Simulation summary

formula, symmetry, case, theory, remark, energy of formation [eV per atom]
AuPd2, P-3m1, -, r2SCAN, -, -0.04
Hg4Se2TeS, P3m1, 1 + 1 superlattice, PBE, -, -0.15
HfTiC2, P4/mmm, -, r²SCAN+rVV10, doubtful: it includes the strain energy of another functional's geometry, -1.05
SnGeSi4, Pmma, 2 + 2 superlattice, PET-OMat-S (machine-learned potential), -, 0.09
In3GaAl2As6, P-4m2, -, WC, doubtful: it includes the strain energy of another functional's geometry, -0.29
ZnIn2S4, -, sheet, PBE+D3(BJ), -, -0.59
NaBiTeSe, P3m1, 1 + 1 superlattice, PET-MAD-S 1.6+D3(BJ) (machine-learned potential), -, -0.52
HgZnSSe, P3m1, -, r2SCAN, -, -0.53